Simulation summary

1. aqueous cleavage of the Ge-Si bond of Ge(OH)2-Si on an edge of a ten-atom cage cut from silicon and capped with H, as on a (100) face, with Si elsewhere (a cluster model of SiGe) by HF2⁻, 3 further explicit waters, etchant at 1 mol/L, associative path: ωB97M-V/SMD//B3LYP-D4 (remark: this method missed its lab check) Gibbs energy of the product complex relative to the separated reactants (25 °C) 0.3 kJ/mol
2. the aqueous cleavage of the W-O bond of WO2(OH)-OWO2OH (a cluster model of WO3) by HF, 3 further explicit waters, etchant at 1 mol/L, a path on which the metal first binds the new group: LC-ωPBE-D3(BJ)/SMD//B3LYP-D4 (remark: this method missed its lab check; includes the metal's uptake of water; the metal may hold too few waters; forms with a further bridge, which can be much lower, were left out) Gibbs energy of the product complex relative to the separated reactants (25 °C) -33.5 kJ/mol
3. Al–N bond cleavage in AlCl2(H2O)-NH2 (a cluster model of AlN) by H3PO4 in aqueous solution, 3 further explicit waters, etchant at 1 mol/L, a path on which the metal first binds the new group: PBE0-D3(BJ)/SMD//B3LYP-D4 (remark: this method missed its lab check; includes the metal's uptake of water; the metal may hold too few waters) Gibbs energy of the product complex relative to the separated reactants (25 °C) -53.5 kJ/mol
4. cleavage of the Sn-O bond of a Sn(CH3)2(OH)-OSn(OH)2CH3 model cluster (tin-oxo resist) by the anion HF2⁻ in water, 3 further explicit waters, etchant at 1 mol/L, a path on which the metal first binds the new group: ωB97M-V/SMD//B3LYP-D4 (remark: this method missed its lab check; includes the metal's uptake of water; the metal may hold too few waters; forms with a further bridge, which can be much lower, were left out) Gibbs energy of the product complex relative to the separated reactants (25 °C) -30.8 kJ/mol
5. H3O⁺-mediated hydrolytic rupture of the Zr–N bond of the oxidized zirconium nitride surface model Zr(OH)3-NHZr(OH)3 in aqueous acid, 3 further explicit waters, etchant at 1 mol/L, hydrolysis: PBE0-D3(BJ)/SMD//B3LYP-D4 (remark: this method missed its lab check; includes the metal's uptake of water; the metal may hold too few waters; forms with a further bridge, which can be much lower, were left out) Gibbs energy of the product complex relative to the separated reactants (25 °C) -200.7 kJ/mol
6. Ta–O bond cleavage in TaO(OH)2-OTaO(OH)2 (a cluster model of Ta2O5) by aqueous NH2OH attacking through its O atom, 3 further explicit waters, etchant at 1 mol/L, a path on which the metal first binds the new group: LC-ωPBE-D3(BJ)/SMD//B3LYP-D4 (remark: this method missed its lab check; includes the metal's uptake of water; the metal may hold too few waters; forms with a further bridge, which can be much lower, were left out) Gibbs energy of the product complex relative to the separated reactants (25 °C) -58.9 kJ/mol